Computed values

compound, space group, system, theory, remark, result
Ag2CuVTe4, No. 111, -, r2SCAN, -, onset of strong absorption (10 per μm) 1.354 eV; reflectance at 589 nm 34.65 %; refractive index at 589 nm 2.882; extinction coefficient at 589 nm 1.603; refractive index at 193 nm 1.970; extinction coefficient at 193 nm 1.646
SnWMoS6, -, "neutral vacant S site (Va_S) (next to 1 Sn and 2 W) in a sheet, 27-atom cell, from the pure elements", r2SCAN, -, defect formation energy 2.3 eV
MAX-phase Mo2GaC, -, "Ni atom occupying a Mo lattice site (Ni_Mo), 1 in 16", HISS, -, density of states within about 0.4 eV of the Fermi level 0.359 states/eV per atom
La2Ti2O7, -, "(110) film, about 12 Å thick (on the ordered crystal's own axes)", LDA+SOC, -, electron affinity 2.4 eV
WIrCo2, -, "(010) film, about 9 Å thick ({10-10} on the underlying hexagonal axes), with Ru for the outermost Ir", r2SCAN, doubtful, work function 4.9 eV
InSb, No. 63, -, MN12-SX, -, density of states within about 0.4 eV of the Fermi level 0.345 states/eV per atom
Li2TiO3, C2/c, "(010) surface, 12.8 Å film", rigid-ion Morse (force field), -, surface energy 2.1 J/m²
1T-HfTe2, No. 164, "Mg atom occupying a Hf lattice site (Mg_Hf), 1 in 9", HSE06, -, density of states within about 0.4 eV of the Fermi level 0.249 states/eV per atom
Mg2PdNi, No. 123, -, PBEsol, -, density of states within about 0.4 eV of the Fermi level 0.364 states/eV per atom
Ta2NbWC4 (110), No. 99, 6.6 Å film, PBEsol, -, surface energy 1.7 J/m²
RhNi3 (100), No. 59, 8.2 Å film, HSE06, doubtful: it includes the strain energy of another functional's geometry, surface energy 1.3 J/m²
pyrochlore Ca2Sb2O7, -, "Ge atom occupying a Sb lattice site (Ge_Sb), 1 in 8", HSE06, doubtful: it includes the strain energy of another functional's geometry, substitution energy 0.8 eV
InCrGaF6, No. 5, "neutral vacant F site (Va_F) (site 3 of 3), 27-atom cell, from the pure elements", HSE06, -, defect formation energy 4.9 eV
MgLa14Bi, No. 123, "neutral Bi-on-La antisite defect (Bi_La) (site 4 of 5), 32-atom cell", HSE12, -, density of states within about 0.4 eV of the Fermi level 1.000 states/eV per atom
Ti4RuAg, P4/mmm, -, r2SCAN, -, lattice constant a 3.027 Å; lattice constant c 10.61 Å; density 6.839 g/cm³; mean distance to the nearest neighbour 2.736 Å; shortest distance between two atoms 2.636 Å
Sc3NiC4, No. 71, "Zr atom occupying a Sc lattice site (Zr_Sc) (8-fold site), 1 in 12", PBEsol, -, density of states within about 0.4 eV of the Fermi level 0.308 states/eV per atom
TaW3S3Se5, No. 6, "neutral vacant S site (Va_S) (site 1 of 3), 24-atom cell", HSE06+D3(BJ), -, density of states within about 0.4 eV of the Fermi level 0.127 states/eV per atom
SrCo4RhP2, Immm, -, r2SCAN, -, mean distance from Co to its nearest neighbour 2.197 Å
Zn6Se5Te, No. 157, -, HSE06, -, calculated smallest direct gap 2.237 eV
TiNi9Sb2, P4/mmm, "neutral Ni vacancy (site 3 of 4), 48-atom cell", HSE06, -, density of states within about 0.4 eV of the Fermi level 0.412 states/eV per atom
Ti5Mo3C2N2, No. 5, "B atom occupying a C lattice site (B_C) (next to 3 Mo and 3 Ti), 1 in 6", PET-OMAD-S (machine-learned potential), -, substitution energy 0.8 eV
LaNbMnGe2, No. 119, -, rev-vdW-DF2, -, density of states within about 0.2 eV of the Fermi level 0.696 states/eV per atom; spin polarisation near the Fermi level 27.98 %; largest spin moment on one atom 2.468 μB
ordered Zr0.5Ti0.5TaSi4, No. 38, "neutral H in an interstitial position (H_i), 36-atom cell, from the pure elements", SCAN+rVV10, doubtful: it includes the strain energy of another functional's geometry, defect formation energy 1.2 eV
NiBiTe, P3m1, "(11-20) surface, 4.0 Å film", HSE06, -, calculated band gap 0.0 eV